Simulation summary

compound & space group & method & result \\
\hline
fergusonite YNbO$_{4}$ & C2/c, #15 & r²SCAN & mean Y on-site force constant 211 N/m; mean Nb on-site force constant 599 N/m; mean O on-site force constant 221 N/m \\
Bi$_{2}$GeSe$_{4}$ & R3m, #160 & r2SCAN+rVV10 & mean Bi on-site force constant 92 N/m; mean Ge on-site force constant 70 N/m; mean Se on-site force constant 75 N/m \\
L12 TaCo$_{3}$ & Pm$\bar{3}$m, #221 & r²SCAN & mean Ta on-site force constant 201 N/m; mean Co on-site force constant 164 N/m \\
Ca$_{3}$SF$_{3}$ & R$\bar{3}$, #148 & r²SCAN & mean Ca on-site force constant 104 N/m; mean S on-site force constant 109 N/m; mean F on-site force constant 73 N/m \\
Mg4MnTe4Se & I-4 & r2SCAN+rVV10 & mean Mg on-site force constant 83 N/m; mean Mn on-site force constant 92 N/m; mean Te on-site force constant 97 N/m; mean Se on-site force constant 105 N/m \\
Ba$_{5}$Er$_{8}$Zn$_{4}$O$_{21}$ & I4/m, #87 & r²SCAN & mean Ba on-site force constant 107 N/m; mean Er on-site force constant 252 N/m; mean Zn on-site force constant 177 N/m; mean O on-site force constant 149 N/m \\
C$_{8}$H$_{20}$Br$_{2}$CoO$_{6}$ & P$\bar{1}$, #2 & r2SCAN+rVV10 & mean Co on-site force constant 155 N/m; mean H on-site force constant 233 N/m; mean C on-site force constant 816 N/m; mean O on-site force constant 481 N/m; mean Br on-site force constant 53 N/m \\
PtSi$_{3}$P$_{2}$ & P1, #1 & r²SCAN & mean Pt on-site force constant 261 N/m; mean Si on-site force constant 226 N/m; mean P on-site force constant 238 N/m \\
YCu$_{2}$F$_{6}$ & C2/m, #12 & r²SCAN & mean Y on-site force constant 202 N/m; mean Cu on-site force constant 136 N/m; mean F on-site force constant 90 N/m \\
MnAlF$_{5}$ & C2/c, #15 & r2SCAN+U & mean Mn on-site force constant 155 N/m; mean Al on-site force constant 398 N/m; mean F on-site force constant 148 N/m \\
K$_{2}$Na$_{2}$CeO$_{4}$ & C2/m, #12 & r²SCAN & mean K on-site force constant 49 N/m; mean Na on-site force constant 79 N/m; mean Ce on-site force constant 279 N/m; mean O on-site force constant 105 N/m \\
PtGeSe & Pca2$_{1}$, #29 & r²SCAN & mean Pt on-site force constant 246 N/m; mean Ge on-site force constant 197 N/m; mean Se on-site force constant 176 N/m \\
CaF2-type NiSi$_{2}$ & - & r²SCAN & mean Ni on-site force constant 201 N/m; mean Si on-site force constant 171 N/m \\
Cu(BF$_{4}$)$_{2}$ & C2/m, #12 & r2SCAN+rVV10 & mean Cu on-site force constant 231 N/m; mean B on-site force constant 583 N/m; mean F on-site force constant 234 N/m \\
Ni2PdTiO6 & R3 & r2SCAN+U & mean Ni on-site force constant 203 N/m; mean Pd on-site force constant 551 N/m; mean Ti on-site force constant 269 N/m; mean O on-site force constant 210 N/m \\
PrPS$_{4}$ & I4$_{1}$/acd, #142 & r²SCAN & mean Pr on-site force constant 112 N/m; mean P on-site force constant 390 N/m; mean S on-site force constant 151 N/m \\
KFeH4P4O14 & P-1 & r2SCAN+U+rVV10 & mean K on-site force constant 43 N/m; mean Fe on-site force constant 280 N/m; mean H on-site force constant 187 N/m; mean P on-site force constant 1034 N/m; mean O on-site force constant 404 N/m \\
CaIr$_{2}$O$_{6}$ & P$\bar{3}$1m, #162 & r²SCAN & mean Ca on-site force constant 97 N/m; mean Ir on-site force constant 653 N/m; mean O on-site force constant 223 N/m \\
SrRuOsO$_{6}$ & P312, #149 & r²SCAN & mean Sr on-site force constant 86 N/m; mean Ru on-site force constant 532 N/m; mean Os on-site force constant 608 N/m; mean O on-site force constant 207 N/m \\
BiCdSe$_{2}$Br & Pnma, #62 & r2SCAN+rVV10 & mean Bi on-site force constant 96 N/m; mean Cd on-site force constant 66 N/m; mean Se on-site force constant 98 N/m; mean Br on-site force constant 47 N/m \\
RbDy$_{2}$Cl$_{7}$ & Pnma, #62 & r2SCAN+rVV10 & mean Rb on-site force constant 21 N/m; mean Dy on-site force constant 167 N/m; mean Cl on-site force constant 74 N/m \\
KBiGeS$_{4}$ & P2$_{1}$/c, #14 & r2SCAN+rVV10 & mean K on-site force constant 25 N/m; mean Bi on-site force constant 92 N/m; mean Ge on-site force constant 276 N/m; mean S on-site force constant 117 N/m \\
Na$_{4}$WO$_{5}$ & P$\bar{1}$, #2 & r²SCAN & mean Na on-site force constant 74 N/m; mean W on-site force constant 662 N/m; mean O on-site force constant 213 N/m \\
LiP5 & Pna21 & r²SCAN & mean Li on-site force constant 27 N/m; mean P on-site force constant 193 N/m \\